Compound & Symmetry & Functional & ΔE$_f$ [eV atom⁻¹] \\
\hline
MnFePd$_6$ & P4/mmm & DFT (r2SCAN) & -0.3 \\
BiP2 & P21/m & PBE+D3(BJ) & 0.1 \\